Computed values

1. S dopant at a symmetric tilt grain boundary in bcc Mo (Σ17, boundary plane (530), rotation axis [001]), solute concentration per unit boundary area: 1.15 nm⁻²: PBEsol (remark: the same calculation in r2SCAN missed its lab check) minimum segregation energy over all sites, relative to the most stable bulk Mo site (negative if bound) -2.20 eV